Calculations on p-type conduction in ZrSnO3 (R-3, No. 148) with HSE06 + spin-orbit coupling yield a highest power factor over relaxation time (300 K) of 3.1 ×10¹⁰ W/(m K² s), a highest power factor over relaxation time (600 K) of 8.3 ×10¹⁰ W/(m K² s) and a highest power factor over relaxation time (900 K) of 15 ×10¹⁰ W/(m K² s).
With HSE06 + spin-orbit coupling, we obtain for p-type conduction in NaSrP (P-62m, No. 189) a highest power factor over relaxation time (with a coefficient of at least 100 microvolt per K, 300 K) of 4.0 ×10¹⁰ W/(m K² s).
Calculations on holes in YInS2 (R3m) with r2SCAN + spin-orbit coupling yield a highest power factor over relaxation time (300 K) of 2.9 ×10¹⁰ W/(m K² s), a highest power factor over relaxation time (600 K) of 7.7 ×10¹⁰ W/(m K² s) and a highest power factor over relaxation time (900 K) of 14 ×10¹⁰ W/(m K² s).
With HSE06 + spin-orbit coupling, we obtain for mobile electrons in CsAg3S2 (C2/m, No. 12) a highest power factor over relaxation time (300 K) of 2.1 ×10¹⁰ W/(m K² s), a highest power factor over relaxation time (600 K) of 5.6 ×10¹⁰ W/(m K² s) and a highest power factor over relaxation time (900 K) of 9.9 ×10¹⁰ W/(m K² s).
Calculations on p-type conduction in C4H6AgN3O3S (P-1, No. 2) with r2SCAN + spin-orbit coupling (remark: The holes are so heavy that they may hop rather than move in bands, which the calculation assumes) yield a highest power factor over relaxation time (300 K) of 4.7 ×10¹⁰ W/(m K² s), a highest power factor over relaxation time (600 K) of 4.8 ×10¹⁰ W/(m K² s) and a highest power factor over relaxation time (900 K) of 4.1 ×10¹⁰ W/(m K² s).
Calculations on p-type conduction in Ba5P4 (Cmce, No. 64) with HSE06 + spin-orbit coupling yield a highest power factor over relaxation time (with a coefficient of at least 100 microvolt per K, 300 K) of 5.6 ×10¹⁰ W/(m K² s).
With r2SCAN + spin-orbit coupling, we obtain for p-type conduction in BiMg2VO6 (Cmcm, No. 63) a highest power factor over relaxation time (300 K) of 12 ×10¹⁰ W/(m K² s), a highest power factor over relaxation time (600 K) of 21 ×10¹⁰ W/(m K² s) and a highest power factor over relaxation time (900 K) of 29 ×10¹⁰ W/(m K² s).
Calculations on p-type conduction in SrF4 (C2/m, No. 12) with r2SCAN + spin-orbit coupling yield a highest power factor over relaxation time (300 K) of 55 ×10¹⁰ W/(m K² s), a highest power factor over relaxation time (600 K) of 57 ×10¹⁰ W/(m K² s) and a highest power factor over relaxation time (900 K) of 51 ×10¹⁰ W/(m K² s).
Calculations on mobile electrons in C16H16CdO10S (C2, No. 5) with r2SCAN + spin-orbit coupling (remark: The electrons are so heavy that they may hop rather than move in bands, which the calculation assumes) yield a highest power factor over relaxation time (300 K) of 3.6 ×10¹⁰ W/(m K² s), a highest power factor over relaxation time (600 K) of 2.7 ×10¹⁰ W/(m K² s) and a highest power factor over relaxation time (900 K) of 2.2 ×10¹⁰ W/(m K² s).
With r2SCAN + spin-orbit coupling, we obtain for p-type conduction in ZnPtTeO6 (P-31c, No. 163) a highest power factor over relaxation time (300 K) of 21 ×10¹⁰ W/(m K² s), a highest power factor over relaxation time (600 K) of 23 ×10¹⁰ W/(m K² s) and a highest power factor over relaxation time (900 K) of 21 ×10¹⁰ W/(m K² s).
With r2SCAN + spin-orbit coupling, we obtain for p-type conduction in Cs2NaAsO4 (P21/m, No. 11) (remark: The holes are so heavy that they may hop rather than move in bands, which the calculation assumes) a highest power factor over relaxation time (300 K) of 11 ×10¹⁰ W/(m K² s), a highest power factor over relaxation time (600 K) of 14 ×10¹⁰ W/(m K² s) and a highest power factor over relaxation time (900 K) of 13 ×10¹⁰ W/(m K² s).
Calculations on electrons in MgHgSeS (R3m) with HSE06 + spin-orbit coupling yield a highest power factor over relaxation time (300 K) of 1.4 ×10¹⁰ W/(m K² s), a highest power factor over relaxation time (600 K) of 3.9 ×10¹⁰ W/(m K² s) and a highest power factor over relaxation time (900 K) of 7.0 ×10¹⁰ W/(m K² s).
With HSE06 + spin-orbit coupling, we obtain for holes in Ti(AsO4)F (C2/c) a highest power factor over relaxation time (300 K) of 7.0 ×10¹⁰ W/(m K² s), a highest power factor over relaxation time (600 K) of 15 ×10¹⁰ W/(m K² s) and a highest power factor over relaxation time (900 K) of 22 ×10¹⁰ W/(m K² s).
With r2SCAN + spin-orbit coupling, we obtain for p-type conduction in β-tin(II) diphosphate (P-1, No. 2) (remark: The holes are so heavy that they may hop rather than move in bands, which the calculation assumes) a highest power factor over relaxation time (300 K) of 2.8 ×10¹⁰ W/(m K² s), a highest power factor over relaxation time (600 K) of 2.8 ×10¹⁰ W/(m K² s) and a highest power factor over relaxation time (900 K) of 3.8 ×10¹⁰ W/(m K² s).
Calculations on p-type conduction in BiSbTe3 (R3m, No. 160) with HSE06 + spin-orbit coupling yield a highest power factor over relaxation time (300 K) of 15 ×10¹⁰ W/(m K² s), a highest power factor over relaxation time (600 K) of 35 ×10¹⁰ W/(m K² s) and a highest power factor over relaxation time (900 K) of 54 ×10¹⁰ W/(m K² s).
With HSE06 + spin-orbit coupling, we obtain for p-type conduction in BaCaSi (P4/nmm, No. 129) a highest power factor over relaxation time (300 K) of 10 ×10¹⁰ W/(m K² s), a highest power factor over relaxation time (600 K) of 26 ×10¹⁰ W/(m K² s) and a highest power factor over relaxation time (900 K) of 48 ×10¹⁰ W/(m K² s).
Calculations on mobile electrons in AgAlSiTe4 (I-4, No. 82) with r2SCAN + spin-orbit coupling yield a highest power factor over relaxation time (300 K) of 2.9 ×10¹⁰ W/(m K² s), a highest power factor over relaxation time (600 K) of 9.4 ×10¹⁰ W/(m K² s) and a highest power factor over relaxation time (900 K) of 17 ×10¹⁰ W/(m K² s).
Calculations on p-type conduction in Li4Ta3NbO12 (R3, No. 146) with HSE06 + spin-orbit coupling yield a highest power factor over relaxation time (300 K) of 17 ×10¹⁰ W/(m K² s), a highest power factor over relaxation time (600 K) of 29 ×10¹⁰ W/(m K² s) and a highest power factor over relaxation time (900 K) of 32 ×10¹⁰ W/(m K² s).
Calculations on holes in Ge2TeSe (R3m) with r2SCAN + spin-orbit coupling (remark: The undoped crystal's own electrons and holes change the coefficient by 10 μV/K or more up to 10¹⁸ per cm³ at 300 K, up to 10¹⁹ at 600 K and up to 10²⁰ at 900 K, and the second set's often at heavier doping and lower temperature too. Those values, of which some even have their sign reversed, hang on the gap, and on giving electrons and holes the same relaxation time. r2SCAN usually makes a gap too narrow. HSE06 gives these bands a gap of 0.30 eV) yield a highest power factor over relaxation time (with a coefficient of at least 100 microvolt per K, 600 K) of 13 ×10¹⁰ W/(m K² s).
Calculations on mobile electrons in Hf2SeS3 (P-3m1, No. 164) with HSE06 + spin-orbit coupling yield a highest power factor over relaxation time (300 K) of 15 ×10¹⁰ W/(m K² s), a highest power factor over relaxation time (600 K) of 49 ×10¹⁰ W/(m K² s) and a highest power factor over relaxation time (900 K) of 85 ×10¹⁰ W/(m K² s).
With r2SCAN + spin-orbit coupling, we obtain for electrons in HgCd4Se5 (R3m) (remark: The undoped crystal's own electrons and holes change the coefficient by 10 μV/K or more up to 10¹⁸ per cm³ at 900 K, and the second set's often at heavier doping and lower temperature too. Those values hang on the gap, and on giving electrons and holes the same relaxation time. r2SCAN usually makes a gap too narrow. HSE06 gives these bands a gap of 0.86 eV) a highest power factor over relaxation time (300 K) of 0.92 ×10¹⁰ W/(m K² s), a highest power factor over relaxation time (600 K) of 2.6 ×10¹⁰ W/(m K² s) and a highest power factor over relaxation time (900 K) of 4.7 ×10¹⁰ W/(m K² s).
Calculations on p-type conduction in rock salt rubidium bromide with HSE06 + spin-orbit coupling yield a highest power factor over relaxation time (300 K) of 14 ×10¹⁰ W/(m K² s), a highest power factor over relaxation time (600 K) of 30 ×10¹⁰ W/(m K² s) and a highest power factor over relaxation time (900 K) of 34 ×10¹⁰ W/(m K² s).
Calculations on electrons in Ba2V2O7 (C2/m) with r2SCAN + spin-orbit coupling yield a highest power factor over relaxation time (300 K) of 14 ×10¹⁰ W/(m K² s), a highest power factor over relaxation time (600 K) of 17 ×10¹⁰ W/(m K² s) and a highest power factor over relaxation time (900 K) of 15 ×10¹⁰ W/(m K² s).
Calculations on mobile electrons in K2Pt (Fm-3m, No. 225) with r2SCAN + spin-orbit coupling (remark: The undoped crystal's own electrons and holes change the coefficient by 10 μV/K or more up to 10¹⁸ per cm³ at 900 K, and the second set's often at heavier doping and lower temperature too. Those values hang on the gap, and on giving electrons and holes the same relaxation time. HSE06 gives these bands a gap of 1.79 eV) yield a highest power factor over relaxation time (300 K) of 12 ×10¹⁰ W/(m K² s), a highest power factor over relaxation time (600 K) of 33 ×10¹⁰ W/(m K² s) and a highest power factor over relaxation time (900 K) of 63 ×10¹⁰ W/(m K² s).